Crystal  Space group  Case  Functional  Remark  Result
BaYCu2O5  P4/mmm, #123  cobalt-on-copper substitution, 1-in-8 replacement  GGA-PBEsol  doubtful  total magnetic moment per cell 0.062 μ_B
TaNbO5  Pmn21, #31  phosphorus-on-oxygen substitution (next to 2 Nb and 1 Ta), 1-in-20 replacement  PW91  -  total magnetic moment per cell 1 μ_B; largest local spin magnetic moment μ_spin 0.718 μ_B
Bi2Sb2SeTe2S3  -  silicon-on-antimony substitution (3-fold site) in a sheet, dopant: Si, 25%  PBEsol+D3  -  total magnetic moment per cell 1 μ_B; largest local spin magnetic moment μ_spin 0.246 μ_B
ordered Zr0.5Ti0.5N  R-3m, #166  vanadium-on-titanium substitution, dopant: V, 25%  GGA-PBE  doubtful  total magnetic moment per cell 1.097 μ_B
Pb3GeSi3C5  P3m1, #156  neutral lead vacancy (site 1 of 3), 36-site supercell  DFT-LDA  doubtful: the moment doesn't fit the electron count, so bands are partly filled on this k-mesh  total magnetic moment per cell 2.75 μ_B; largest local spin magnetic moment μ_spin 0.813 μ_B
ordered Zn0.5Cd0.5Se  R3m, #160  neutral cadmium vacancy, 28-site supercell  GGA-PBEsol  doubtful: the moment doesn't fit the electron count, so bands are partly filled on this k-mesh  total magnetic moment per cell 0.542 μ_B; largest local spin magnetic moment μ_spin 0.046 μ_B
MgCdZnO3  Cm, #8  neutral cadmium vacancy (site 1 of 2), 36-site supercell  r²SCAN  -  total magnetic moment per cell 2 μ_B; largest local spin magnetic moment μ_spin 0.318 μ_B
HfTiO4  P21212  Bi substituting for Ti, 1 in 4  optB88-vdW  doubtful  total magnetic moment per cell 0.001 μ_B; largest local spin magnetic moment μ_spin 0.000 μ_B